- ordered Ga0.875Al0.125P (P3m1, No. 156), neutral antisite aluminum on the phosphorus sublattice (site 1 of 8), supercell size: 48 atoms: GGA-PBE computed largest gap near EF 0.514 eV, computed highest occupied to lowest unoccupied eigenvalue gap 0.000 eV
- Co2NiSi6(10-10) surface (P-3m1, No. 164), film 9.8 angstroms in thickness: GGA-PBEsol E_vac − EF 5.02 eV
- ordered AlP0.5As0.5(11-20) surface (R3m, No. 160), film 4.0 angstroms in thickness: HSE06@PBE computed direct band gap 2.971 eV
- ordered Li2Se0.75S0.25 (Pm-3m, No. 221): GGA-PBE aggregate compressional wave velocity VP 5.299 km s⁻¹, transverse elastic wave velocity in the polycrystal 3.285 km s⁻¹, Debye temperature derived from elastic moduli 416.4 K
- TiMoN2 (C2/m, No. 12), neutral nitrogen monovacancy (next to 2 Mo and 4 Ti), supercell size: 32 atoms, reference: pure elements: PET-OMat-S (machine-learned potential) ΔEf 2.77 eV
- Ba4Si3GeO12 (P1, No. 1): GGA-PBEsol formation energy per atom -2.86 eV atom⁻¹
- Ti2Ag (I4/mmm), (001) surface, 5.9 Å film: GGA-PBE E_surf 2.95 J/m^2
- NbSiAs(100) surface (P4/nmm, No. 129), film 8.7 angstroms in thickness: GGA-PBEsol avg. NN distance rNN 2.563 angstrom, distance between the top and bottom atomic planes of the slab 6.978 angstrom, smallest interatomic separation 2.439 angstrom